Calculated properties

With r²SCAN+rVV10, we obtain for Ga3CrTe6 (space group C2/m) (remark: the magnetic order is undecided) a magnetic moment of 0.30 μB/atom.
Calculations on ScTa3N6 (space group Ia-3) with r²SCAN yield a magnetic moment of 0.00 μB/atom.
With r²SCANh, we obtain for β-B2O3 a magnetic moment of 0.00 μB/atom.
With r²SCAN+rVV10, we obtain for antifluorite Be2Si a magnetic moment of 0.00 μB/atom.
With r²SCAN, we obtain for NbCo2Pt (space group I4/mmm) a magnetic moment of 0.00 μB/atom.
With r²SCAN, we obtain for Ba3Ru2O7 (space group I4/mmm) (remark: the magnetic order is undecided) a magnetic moment of 0.34 μB/atom.
Calculations on FeBeB2 (space group Amm2) with GGA-PBEsol (remark: the magnetic order is undecided) yield a magnetic moment of 0.00 μB/atom.
Calculations on Pd2In (space group Pnma) with r²SCAN+rVV10 yield a magnetic moment of 0.00 μB/atom.
With r²SCAN, we obtain for Zn2InNbN4 (space group Pc) a magnetic moment of 0.00 μB/atom.
Calculations on CaCd3Zn4Al4As4S8 (space group R3m) with r²SCAN yield a magnetic moment of 0.00 μB/atom.
With r²SCAN, we obtain for KNaTiF6 (space group P312) a magnetic moment of 0.00 μB/atom.
With r²SCAN+rVV10, we obtain for BiSbF (space group P-1) (remark: the magnetic order is undecided) a magnetic moment of 0.01 μB/atom.
Calculations on Sc3ZrRu2CuCd (space group C2/m) with r²SCAN+rVV10 yield a magnetic moment of 0.00 μB/atom.
With r²SCAN+rVV10, we obtain for RuBi2 (space group Pnnm) a magnetic moment of 0.00 μB/atom.
With HSE, we obtain for LiNiPO4 (space group Pnma) a magnetic moment of 0.00 μB/atom.
With r²SCAN, we obtain for Ag3VS4 (space group P-43m) a magnetic moment of 0.00 μB/atom.